When the reaction [TeOF$_{2}$(OH)$_{3}$]⁻(aq) ⇌ [TeO$_{2}$F$_{2}$(OH)$_{2}$]²⁻(aq) + H⁺(aq) is calculated with r2SCAN-D4/SMD//B3LYP-D4 with no outer waters and a literature proton hydration energy (remark: the same calculation in ωB97M-V/SMD missed its lab check; the method's mean absolute error on like measurements is 4.0 log units), the acid dissociation exponent at 25 °C is 12.2.
We ran ωB97M-V/C-PCM//B3LYP-D4 with no outer waters and a literature proton hydration energy on the acid dissociation [In(C$_{2}$HO$_{4}$)(H$_{2}$O)$_{6}$]²⁺ ⇌ [In(C$_{2}$O$_{4}$)(H$_{2}$O)$_{4}$]⁺ + 2 H$_{2}$O + H⁺ in water (ligand, in any protonation state: oxalate) (remark: the same calculation in ωB97M-V/SMD missed its lab check) and found that its acid dissociation exponent at 25 °C is -9.9.
When the aqueous equilibrium [Fe(OH)(H2O)5]²⁺ ⇌ [Fe(OH)2(H2O)4]⁺ + H⁺ is calculated with ωB97M-V/SMD//B3LYP-D4 with no outer waters and a literature proton hydration energy (remark: this method missed its lab check; the method's mean absolute error on like measurements is 4.1 log units), the acid dissociation exponent at 25 °C is -0.2 and the standard Gibbs energy of reaction (Δ$_{r}$G°) at 25 °C is -1.2 kJ/mol.
When the reaction [Sc(OH)$_{2}$(H$_{2}$O)$_{4}$]⁺(aq) ⇌ [Sc(OH)$_{3}$(H$_{2}$O)$_{3}$](aq) + H⁺(aq) is calculated with PBE0-D3(BJ)/SMD//B3LYP-D4 with 12 explicit outer waters (remark: the same calculation in ωB97M-V/SMD missed its lab check; the method's mean absolute error on like measurements is 2.2 log units), the acid dissociation exponent at 25 °C is 6.9.